{"formula": "tetragonal CaV₂O₆", "sg": "I4mm", "xc": "HSE06", "heat of formation [eV atom⁻¹]": -2.5, "experimental value": "CaV2O6 (C2/m): formation enthalpy -2330 kJ/mol (298 K)"}
{"formula": "cubic Y₂Zr₂O₇", "sg": "Fd3̄m", "xc": "r2SCAN0", "heat of formation [eV atom⁻¹]": -3.9, "experimental value": "Y2Zr2O7 (Fm-3m): formation enthalpy -985.18 kcal/mol (298 K)"}
{"formula": "Cd2ZnAlSi2As5S", "sg": "P1", "xc": "r²SCAN", "heat of formation [eV atom⁻¹]": -0.4}
{"formula": "half-Heusler MgPtSb", "xc": "r²SCAN", "heat of formation [eV atom⁻¹]": -0.8}
{"formula": "cubic PdSb₄O₆", "sg": "Fd3̄m", "xc": "r2SCAN+rVV10", "heat of formation [eV atom⁻¹]": -1.3}
{"formula": "rhombohedral CrRh₃O₆", "sg": "R3̄", "xc": "r²SCAN", "heat of formation [eV atom⁻¹]": -1.3}
{"formula": "tetragonal Zr₂Si", "sg": "I4/mcm", "xc": "r²SCAN", "heat of formation [eV atom⁻¹]": -0.8, "experimental value": "formation enthalpy -0.723 eV/atom (CuAl2 type, 298 K)"}
{"formula": "orthorhombic Pd₈Ge", "sg": "Cmmm", "xc": "r²SCAN", "heat of formation [eV atom⁻¹]": -0.2}
{"formula": "monoclinic Mn₁₆Ge₃SbTe₈", "sg": "Cm", "xc": "r²SCAN", "heat of formation [eV atom⁻¹]": -0.3}
{"formula": "Li2Sr4(O2)5", "sg": "C2/m", "xc": "r2SCANh", "heat of formation [eV atom⁻¹]": -1.9}
{"formula": "monoclinic RbSb₃Se₅", "sg": "P2₁/c", "xc": "r2SCAN+rVV10", "heat of formation [eV atom⁻¹]": -0.5}
{"formula": "trigonal Li₄C₄Bi", "sg": "P3̄m1", "xc": "r²SCAN", "heat of formation [eV atom⁻¹]": -0.2}
{"formula": "cubic Ta₄Co₄AlGe₃", "sg": "P4̄3m", "xc": "r²SCAN", "heat of formation [eV atom⁻¹]": -0.4}
{"formula": "monoclinic Gd₂Y₂O₄TeF₂", "sg": "P2₁/c", "xc": "r²SCAN", "heat of formation [eV atom⁻¹]": -3.7}
{"formula": "monoclinic La₂Ti₂O₇", "sg": "P2₁", "xc": "r²SCAN", "heat of formation [eV atom⁻¹]": -3.6}
{"formula": "monoclinic Ag₅Ni₂V₃O₁₂", "sg": "C2", "xc": "r2SCAN+U", "heat of formation [eV atom⁻¹]": -1.4}
{"formula": "rhombohedral B₂AsP", "sg": "R3m", "xc": "r2SCAN+rVV10", "heat of formation [eV atom⁻¹]": -0.3}
{"formula": "AgBe3AlO5", "sg": "R3m", "xc": "r²SCAN", "heat of formation [eV atom⁻¹]": -2.6}
{"formula": "orthorhombic Rb₂Mg₃Te₄", "sg": "Ibam", "xc": "r2SCAN+rVV10", "heat of formation [eV atom⁻¹]": -1.2}
{"formula": "hexagonal Co₅Pt", "sg": "P6̄2m", "xc": "r²SCAN", "heat of formation [eV atom⁻¹]": 0.0}
{"formula": "MgSc3Zr2N6", "sg": "C2/m", "xc": "r²SCAN", "heat of formation [eV atom⁻¹]": -2.0}
{"formula": "tetragonal Zr₂O₃S", "sg": "P4/nmm", "xc": "r2SCAN+rVV10", "heat of formation [eV atom⁻¹]": -3.3}
{"formula": "TaV3O8", "sg": "Immm", "xc": "r2SCAN+U", "heat of formation [eV atom⁻¹]": -2.7}
{"formula": "CaGe2O5", "sg": "Pbam", "xc": "r²SCAN", "heat of formation [eV atom⁻¹]": -2.3}